Computed values

We ran GGA-PBEsol on the band of the O-H stretch of OH bonded to Hf (the highest in wavenumber of 3 such; one mode per cell) at the reacting site after the step O-Hf(C5H5)(OH)2* + H2O → O-Hf(OH)3* + CpH (earlier: HfCp(NMe2)3 binds at O-H and loses NMe2 as HNMe2, then H2O replaces the grafted group's NMe2 with OH, releasing HNMe2 (twice)) on low-cristobalite SiO2(101) (single-silanol coverage: 4.9 nm⁻²) (1.6 nm² supercell) (remark: such values missed their lab check in r2SCAN+rVV10; the product may have lower forms) and found that its wave number (harmonic) is 3833 cm^-1.